formula	space group	case	method	spread of the adsorption energy of S over BEEF-vdW's ensemble [eV]
(0001) Li1 Pd1 surface	P-6m2	slab: large	the study of adsorption in BEEF-vdW (on RPBE's structures)	0.26
(111) As1 Cu3 surface	Pm-3m	-	the study of adsorption in BEEF-vdW (on RPBE's structures)	0.17